GGA-PBEsol predicts that As substituting for Al (site 1 of 2) in D022 NbAl3 (I4/mmm) (1 in 27) has a DOS near E_F (about ±0.4 eV) of 0.242 states/eV per atom. LDA predicts that neutral antisite Cu on the Ni sublattice (Cu_Ni) (next to 3 Al, 3 Cu and 6 Ni) in Ni2CuAl4 (R3m, rhombohedral) (28-atom cell) has a DOS near E_F (about ±0.4 eV) of 0.440 states/eV per atom. GGA-PBEsol predicts that a substitutional Mg impurity at the Cu site (Mg_Cu) in SrCuO2 (Cmcm, orthorhombic) (1 in 8) has a DOS near E_F (about ±0.4 eV) of 0.211 states/eV per atom. r²SCAN gives a substitutional vanadium impurity at the Mn site in ScHfMn4 (F-43m, cubic) (1 in 16) (remark: doubtful) a DOS near E_F (about ±0.4 eV) of 0.808 states/eV per atom, a near-E_F spin polarization of -1.54 %, a net spin magnetic moment per cell of 11.32 μB and a largest local spin magnetic moment μ_spin of 2.330 μB. HSE12s gives Pd8AuSn6 (R-3, rhombohedral) a DOS near E_F (about ±0.4 eV) of 0.320 states/eV per atom. BEEF-vdW predicts that neutral interstitial vanadium in Mo2VSe6 (Cm, monoclinic) (27-atom cell) has a DOS near E_F (about ±0.4 eV) of 0.162 states/eV per atom, a near-E_F spin polarization of 39.91 %, a net spin magnetic moment per cell of 2.049 μB and a largest local spin magnetic moment μ_spin of 2.040 μB. SG4 gives VIr (C2/m, monoclinic) a DOS near E_F (about ±0.4 eV) of 1.092 states/eV per atom. GGA-PBEsol predicts that TiVMo2N4 (P3m1) has a DOS near E_F (about ±0.4 eV) of 0.506 states/eV per atom. optB88-vdW predicts that CoAuSn6 (R-3) has a DOS near E_F (about ±0.4 eV) of 0.540 states/eV per atom. rev-vdW-DF2 gives Zr2IrCo3 (R-3m, rhombohedral) a DOS near E_F (about ±0.4 eV) of 1.243 states/eV per atom. HSE06 predicts that Ni substituting for Mg (11-fold site) in Mg9Si5 (P63/m) (1 in 18) has a DOS near E_F (about ±0.4 eV) of 0.177 states/eV per atom. GGA-PBEsol gives Mg2CuGa8 (Cmmm, orthorhombic) a DOS near E_F (about ±0.4 eV) of 0.372 states/eV per atom. HSE06 gives BaRhAl6 (P4/mmm) a DOS near E_F (about ±0.4 eV) of 0.310 states/eV per atom. MS-PBEl gives Nb4MoSi3 (C2/c, monoclinic) a DOS near E_F (about ±0.4 eV) of 0.568 states/eV per atom. GGA-PBEsol predicts that Ca4Mg2Pd5AuAs8 (Amm2, orthorhombic) (close pair) has a DOS near E_F (about ±0.4 eV) of 0.348 states/eV per atom and a pair binding energy (negative = bound) of 0.023 eV. GGA-PBEsol predicts that Zn substituting for Ga in NiGaF6 (R-3) (1 in 4) has a DOS near E_F (about ±0.4 eV) of 0.254 states/eV per atom, a near-E_F spin polarization of 79.56 %, a net spin magnetic moment per cell of 3 μB and a largest local spin magnetic moment μ_spin of 0.771 μB. HSE06 gives neutral antisite Y on the Sr sublattice (Y_Sr) in SrLaY2Co (P4/mmm, tetragonal) (30-atom cell) a DOS near E_F (about ±0.4 eV) of 0.902 states/eV per atom. HSE06 gives a substitutional W impurity at the Zr site (W_Zr) in ZrSi2 (C2/c, monoclinic) (1 in 10) a DOS near E_F (about ±0.4 eV) of 0.277 states/eV per atom. vdW-DF2 predicts that HfAu2Al (Fm-3m, cubic) has a DOS near E_F (about ±0.4 eV) of 0.361 states/eV per atom. r²SCAN predicts that neutral interstitial Y (Y_i) in Y4Ag (I4/m, tetragonal) (25-atom cell) has a DOS near E_F (about ±0.4 eV) of 1.244 states/eV per atom. vdW-DF2 predicts that a substitutional Ni impurity at the Cu site (Ni_Cu) in Sr2Cu2CoO2S2 (I4/mmm, tetragonal) (1 in 8) has a DOS near E_F (about ±0.4 eV) of 0.477 states/eV per atom, a near-E_F spin polarization of -58.28 %, a net spin magnetic moment per cell of 6.03 μB and a largest local spin magnetic moment μ_spin of 1.105 μB. GGA-PBEsol predicts that Zr5TaAsN5 (P1, triclinic) (far pair) has a DOS near E_F (about ±0.4 eV) of 0.364 states/eV per atom. GGA-PBEsol predicts that SrScAu2Zn2 (C2/m, monoclinic) has a DOS near E_F (about ±0.4 eV) of 0.700 states/eV per atom, a Hill shear modulus of 19.31 GPa, a Hill Young's modulus E_H of 53.00 GPa, a Hill-averaged Poisson ratio of 0.372, a longitudinal wave speed c_L in a polycrystal of 3.303 km s⁻¹ and a transverse sound velocity v_t of the polycrystalline aggregate of 1.491 km s⁻¹. MS-PBEl predicts that a substitutional Mn impurity at the Nb site (Mn_Nb) (8-fold site) in Mn5Si3-type Nb5Si3 (1 in 20) has a DOS near E_F (about ±0.4 eV) of 0.700 states/eV per atom, a near-E_F spin polarization of 2.55 %, a net spin magnetic moment per cell of 2.021 μB and a largest local spin magnetic moment μ_spin of 2.615 μB. HSE06 gives a substitutional W impurity at the Mo site (W_Mo) (site 3 of 4) in TaMo3 (P-1, triclinic) (1 in 24) a DOS near E_F (about ±0.4 eV) of 0.381 states/eV per atom. r²SCAN gives ordered Cs0.5Na1.5LaRuO6 (P-4m2, tetragonal) a DOS near E_F (about ±0.4 eV) of 0.472 states/eV per atom. GGA-PBEsol gives a neutral Xe interstitial defect (Xe_i) in MgFeCo3O8 (R-3m, rhombohedral) (26-atom cell) a DOS near E_F (about ±0.4 eV) of 0.524 states/eV per atom, a near-E_F spin polarization of -2.40 %, a net spin magnetic moment per cell of 5.319 μB and a largest local spin magnetic moment μ_spin of 3.280 μB. HSE06 predicts that a substitutional Mg impurity at the Sr site (Mg_Sr) in SrPtPd2As (C2/m, monoclinic) (1 in 6) has a DOS near E_F (about ±0.4 eV) of 0.352 states/eV per atom. HSE06 predicts that La5In2As (I4/mcm, tetragonal) has a DOS near E_F (about ±0.4 eV) of 0.725 states/eV per atom. r2SCAN+D3(BJ) predicts that Nb2WMo2S10 (Cm) has a DOS near E_F (about ±0.4 eV) of 0.348 states/eV per atom. HSE06 predicts that a substitutional Mo impurity at the Nb site (Mo_Nb) in Zr3NbC2N2 (R-3m, rhombohedral) (1 in 4) has a DOS near E_F (about ±0.4 eV) of 0.263 states/eV per atom. HISS gives NiCuAl2 (Fm-3m, cubic) a DOS near E_F (about ±0.4 eV) of 0.163 states/eV per atom.